First-principles data

r²SCAN on r²SCAN+rVV10 geometries run on a free-standing (110) film of 6 cation layers cut from rutile (P42/mnm) TiO2, 2×1 cell, bare, doped with 2 Lu for Ti and 1 O vacancy per 38 Å² cell, dopants in the outermost cation layer (remark: not checked against measurements) finished: solution energy (taking up bixbyite Lu2O3 and giving off rutile TiO2) = 0.587 eV per Lu, change on doping in the vacuum-level step (face near the dopants minus far face) = -0.55 eV